| Formula | Space group | System | Theory | Remark | Result |
|---|---|---|---|---|---|
| gas-phase dissociative ionization e⁻ + TaCl(OEt) → Ta(OEt) + Cl⁺ + 2 e⁻ | - | - | ωB97M-V//ωB97X-D3(BJ) | not checked against measurements; a ground state's spin is unsure; spin-contaminated | thermochemical threshold energy at 0 K 18.41 eV |
| amorphous Al2O3 with 7.2 OH per nm² | - | reaction [C5H7O2]* + Ru(tmm)(CO)3 → [C5H7O2]Ru(tmm)(CO)2* + CO (Ru(tmm)(CO)3 = tricarbonyl(trimethylenemethane)ruthenium) at a full inhibitor layer of acetylacetone (enol) (bound by Hacac + OH* → C5H7O2* + H2O; 3.6 per nm²), 1.11 nm² cell, gas at 10 Pa | transition-state theory on r²SCAN+rVV10 | not checked against measurements; an unconfirmed saddle; one patch of a glass that a learned potential made; the slab has a lower form; with estimated vibrations | Arrhenius activation energy of the reaction from the adsorbed state (250 °C) 1.78 eV; log10 of the prefactor of the reaction from the adsorbed state in s⁻¹ (250 °C) 12.0; log10 of the rate constant of the reaction from the adsorbed state in s⁻¹ (250 °C) -5.2; log10 of the reverse rate constant in s⁻¹ (250 °C) 9.5; log10 of the reaction probability per collision (250 °C) -18.3 |
| TiC | No. 225 | Pt_Ti center, element-rich limits at μi = μi(pure element) or where a vacancy formation energy reaches zero, other compounds neglected | PBEsol on r²SCAN geometries | not checked against measurements | solution energy (Ti-rich, Pt from bulk Pt) 3.35 eV; solution energy (C-rich, Pt from bulk Pt) 2.68 eV |
| gaseous MoO2Cl(OEt) | - | name: chloro(ethoxo)dioxomolybdenum | ωB97M-V//ωB97X-D3(BJ) | not checked against measurements; unsure, as CCSD(T) disagrees | anion vertical detachment energy 2.85 eV |
| SiHCl₃ on a distorted clean cubic TaN(100) surface | - | intact molecule, surface coverage 0.65 nm^-2 | rev-vdW-DF2 | partly dissociated, with a bond stretched by over 18%; the thin slab distorts; the surface is metastable, as it has a lower form; at best metastable, as a reacted form is lower in r2SCAN+rVV10 | shortest bond from adsorbate Cl to surface Ta 2.52 Å |
| AlH2(N(CH3)3) adsorbed on Cu(111) | - | - | r²SCAN+rVV10//rev-vdW-DF2 | the same calculation in rev-vdW-DF2 missed its lab check; some starts fell apart, so it may be short-lived | formation energy (against Al(s), CH4(g), NH3(g) and H2(g)) 1.13 eV |
| amorphous HfO2 on amorphous InGaZn4O7 | - | Hf atom (bonded to 5 O at 2.02 to 2.17 Å and 1 H at 2.24 Å; bonded to the added H; 0.3 Å into the amorphous HfO2 from the interface) at an O vacancy with added 2 H (charge +2; 0.1 Å into the amorphous InGaZn4O7 from the interface) in a stack | r²SCAN ΔSCF on HSE06 geometries | atoms' shifts narrowly missed their lab check; one small model of the interface; includes a wider rearrangement of the stack; the frozen core made Hf's shifts 21% too large in test molecules | core-level Hf 4f binding-energy shift (relative to the same atom without the defect) 0.34 eV |
| a-Si₃N₄ with 4.3 NH₂/nm² and 4.3 NH/nm² | - | reaction [C2H3O2]* + Hf(OiPr)4 → OiPr* + [C2H3O2]Hf(OiPr)3 (Hf(OiPr)4 = tetraisopropoxohafnium) at a full inhibitor layer of acetic acid (bound by AcOH + NH2* → C2H3O2* + NH3; 4.3 per nm²), 1.16 nm² supercell | rev-vdW-DF2//r²SCAN+rVV10 | not checked against measurements; crowded by its periodic images; its edge-sharing tetrahedra may be unusually reactive; one patch of a glass that a learned potential made; the slab has a lower form | activation barrier (from the adsorbed state) 2.58 eV |